First-principles data

HCOOH* → CHOH* + O* on Mo(110) precovered with 1.7 (CH3)3CN/nm², surface cell area 1.75 nm² by RPBE//rev-vdW-DF2 (remark: the clean surface's cell may differ in width) → energy of the transition state less that on the clean surface, both relative to the gas 0.05 eV
gallium monoarsenide (GaAs) (F-43m, cubic), Ni substituting for Ga at the Ga core of a 30° Shockley partial, Burgers vector 1/6⟨112⟩, line along ⟨110⟩, glide plane (111), core structure: glide set, with its core atoms paired along the line, one defect per 16.0 Å of line by HSE06 on r2SCAN geometries (remark: the same calculation in r2SCAN missed its lab check in Si) → binding energy to the dislocation (positive if they attract, Fermi level at mid-gap, charge 0 at the core and -1 in the bulk) 0.38 eV, binding energy to the dislocation (positive if they attract, charge 0) 0.95 eV, binding energy to the dislocation (positive if they attract, charge -1) 0.03 eV